DFT results

monoclinic Al$_{5}$BNP$_{3}$As$_{2}$ [Pm, No. 6] | GGA-PBEsol | average volume per atom 18 Å^3/atom
triclinic C$_{14}$H$_{10}$N$_{4}$ [P$\bar{1}$, No. 2] | SevenNet-l3i5+D3(BJ) (machine-learned potential) | formation energy per atom 0.0 eV atom⁻¹